When Ru(CH2CHCHCH2)(CO)3(ads) → Ru(CH2CHCHCH)(CO)3(ads) + H(ads) on Ru(0001) at a NH precoverage of 7.5 nm⁻² (slab area 1.59 × 10⁻¹⁴ cm² per cell) is calculated with r²SCAN+rVV10//rev-vdW-DF2 (remark: the same calculation in rev-vdW-DF2 missed its lab check on clean surfaces' barriers; a ligand is bound by another atom than usual; the layer has a lower arrangement that the search missed), the activation energy from the adsorbed reactant is 0.36 eV. We ran rev-vdW-DF2 on the reaction Rh(Me-amd)(CO)2* → Rh(Me-amd)(CO)* + CO* on Rh(111) precovered with 10.2 Si per nm² (1.57 nm² cell, Me-amd: N,N'-dimethylacetamidinate) (remark: this method missed its lab check on clean surfaces' barriers; the surface itself rearranges; the barrier may be too high, as the path starts above the reactants' lowest state) and found that its activation energy from the adsorbed reactant is 0.95 eV. We ran rev-vdW-DF2 on the reaction Ni(dmap)2* → Ni(CH3N(CH3)CH2C(CH3)O)(dmap)* + H* on Al/Ni-terminated NiAl(110) precovered with 4.9 Al(CH3) per nm² (1.64 nm² cell, dmap: 1-dimethylamino-2-propoxide) (remark: this method missed its lab check on clean surfaces' barriers; the layer rearranges into a higher form than its reference, and a lower one may exist; an adsorbed state may be short-lived; the barrier may be too high, as the path starts above the reactants' lowest state) and found that its activation energy from the adsorbed reactant is 1.19 eV.